Simulation summary

Q: What does r²SCAN on r²SCAN+rVV10 geometries give for a C atom (bonded to 3 H and N; one of 2 alike) of intact adsorbed HNMe2 on clean RuAl(110) (coverage = 1.00/nm2)?
A: The ground-state Bader charge of C is 0.33 e, the Bader charge on C in the core-hole state, including the charge of the hole is -0.80 e and the number of electrons gained by the adsorbate on core-hole formation from Bader analysis, which overestimates the charge transfer is 0.37.

Task: estimate the r²SCAN on r²SCAN+rVV10 geometries result for a C atom (in C3H7Cl3MoO; bonded to H, O and 2 C) of the adsorbed product of the step O-MoCl4* + iPrOH → O-MoCl3(OiPr)* + HCl (earlier: MoCl5 binds at O-H and loses Cl as HCl) on OH-terminated α-cristobalite SiO2(101) bearing 4.9 single Si–OH groups per square nanometer (coverage = 0.61/nm2) (remark: the product may have lower forms).
Answer: ground-state Bader charge of C 0.46 e, Bader charge on C in the core-hole state, including the charge of the hole -0.54 e and number of electrons gained by the adsorbate on core-hole formation from Bader analysis, which overestimates the charge transfer 0.16